1. NbPuO4 (C2/c): hybrid DFT (HSE06) calculated band gap 2.88 eV
2. Sr3CdS4 (P-43m): G0W0 with spin-orbit coupling calculated band gap 3.82 eV
3. In8Ag8AsTe15 (C2): HSEsol calculated band gap 0.00 eV
4. bismuth triazide (P-1): hybrid DFT (HSE06) calculated band gap 3.19 eV
5. Ge4TeSe3 (Pmn21): r2SCAN+rVV10 calculated band gap 0.67 eV
6. Hg2Ta2O7 (Fd-3m): hybrid DFT (HSE06) calculated band gap 2.10 eV; vs observed: band gap = 1.8 eV
7. NH4PbI3 (Pnma): hybrid DFT (HSE06) calculated band gap 3.13 eV
8. Mg5SeS4 (I4/mmm): hybrid DFT (HSE06) calculated band gap 3.53 eV